Simulation summary

Q: What does DFT-r2SCAN give for cubic Ir2CuAl [Fm-3m, cubic]?
A: The E_form is -0.41 eV/atom.

Task: estimate the SCAN result for RaCd2Sb2 [P-3m1].
Answer: E_form -0.58 eV/atom

Task: estimate the DFT-HSE06 result for rhombohedral Ba2SrSc4O9 [R-3m, rhombohedral].
Answer: E_form -3.35 eV/atom

Task: estimate the DFT-PBEsol result for orthorhombic Al5N2P3 [Imm2, orthorhombic].
Answer: E_form -0.74 eV/atom

Q: What does rVV10 give for W4Se5STe2 [Cm]?
A: The E_form is -0.37 eV/atom.

Q: What does OFR2 give for orthorhombic Ru3RhAl4 [Pmmm, orthorhombic]?
A: The E_form is -0.77 eV/atom.

Q: What does DFT-HSE06 give for tetragonal CaSiAs2 [I-42d, tetragonal]?
A: The E_form is -0.66 eV/atom.

Task: estimate the DFT-r2SCAN result for monoclinic FeTaSe3 [P21/m, monoclinic] (remark: not the ground state; doubtful: it includes the strain energy of another functional's geometry).
Answer: E_form -0.68 eV/atom

Q: What does DFT-HSE06 give for cubic MgIr2Ga [Fm-3m, cubic]?
A: The E_form is -0.61 eV/atom.

Q: What does r2SCAN+D3(BJ)-ATM give for orthorhombic VNb2TaC4 [Pmmm, orthorhombic]?
A: The E_form is -0.65 eV/atom.

Q: What does DFT-r2SCAN give for tetragonal Mo2IrNiCu2Al2 [P-4m2, tetragonal]?
A: The E_form is -0.11 eV/atom.

Task: estimate the TM result for orthorhombic NbTiSi4 [Amm2, orthorhombic].
Answer: E_form -0.66 eV/atom